Computed values

* Sr15GeO16(02-21) (R3m): DFT (r2SCAN) γ_surf 0.6 J/m²
* Cu3Ti2Ta2O12(100) (Pn-3): r²SCAN+U γ_surf 1.2 J/m²
* BeCN2 (P2_1/c), copper interstitial (Cu_i): the study of a defect (r²SCAN, against HSE06's band edges) energy of formation of the defect with the Fermi energy at the gap centre, in the growth limit that favours it 2.61 eV, formation energy of interstitial Cu at mid-gap, referenced to elemental Cu 2.61 eV
* RbBa4O4 (I4/m), compare: mixture: DFT (LDA) V_LDA 23.46 Å³/atom, formation energy in the local density approximation -2.415 eV atom⁻¹, maximum local magnetic moment (LDA) 0.00 Bohr magnetons
* Na26YNb7O32 (P1): DFT (r2SCAN) net spin moment 0.0 μB/atom
* In2TiO5 (Cmcm): r²SCAN+rVV10 shear modulus 54 GPa, elastic modulus (E) 147 GPa
* Cs2CuBi (Cmcm): DFT-PBEsol calculated smallest direct gap 0.86 eV
* PdO2 (Pnnm): DFT (r2SCAN) atomic volume 10 Å³/atom